Calculated properties

At the r2SCAN+rVV10 level, a substrate-free ZrO2 film with a thickness of 5 cation layers, cut parallel to the (111) plane of the polar Pca21 crystal (bulk polarization along c, 1×2 supercell, OH⁻ on the positive termination and H⁺ on the negative one, each at a coverage of 1 per 92 Å² cell) (remark: not checked against measurements) shows a mean bond length of O bound to 2 cations (at the polarization's negative face) of 2.00 Å, a mean Bader charge of O bound to 2 cations (at the polarization's negative face) of -1.26 e, a mean bond length of O bound to 3 cations (at the polarization's negative face) of 2.15 Å, a mean Bader charge of O bound to 3 cations (at the polarization's negative face) of -1.34 e, a mean bond length of O bound to 4 cations (at the polarization's negative face) of 2.20 Å and a mean Bader charge of O bound to 4 cations (at the polarization's negative face) of -1.34 e. At the r2SCAN+rVV10 level, a substrate-free HfO2 film with a thickness of 7 cation layers, cut parallel to the (110) plane of the polar Pca21 crystal (bare slab, polar direction along c) (remark: not checked against measurements) shows a mean bond length of O bound to 2 cations (at the face with the lower vacuum level) of 2.00 Å, a mean Bader charge of O bound to 2 cations (at the face with the lower vacuum level) of -1.26 e, a mean bond length of O bound to 3 cations (at the face with the lower vacuum level) of 2.10 Å and a mean Bader charge of O bound to 3 cations (at the face with the lower vacuum level) of -1.31 e. According to r2SCAN+rVV10, a free-standing Hf0.5Zr0.5O2 slab (parent phase: tetragonal P42/nmc, orientation: (110), cation layers: 7) (Miller indices referred to a 3.6 × 3.6 × 5.2 Å cell, alternating Hf and Zr planes, clean surface) (remark: not checked against measurements; the film left that phase as it relaxed, and what it became depends on the search) has a mean bond length of O bound to 2 cations (at the face with the lower vacuum level) of 2.03 Å, a mean Bader charge of O bound to 2 cations (at the face with the lower vacuum level) of -1.28 e, a mean bond length of O bound to 3 cations (at the face with the lower vacuum level) of 2.06 Å, a mean Bader charge of O bound to 3 cations (at the face with the lower vacuum level) of -1.28 e, a mean bond length of O bound to 4 cations (at the face with the lower vacuum level) of 2.24 Å and a mean Bader charge of O bound to 4 cations (at the face with the lower vacuum level) of -1.37 e.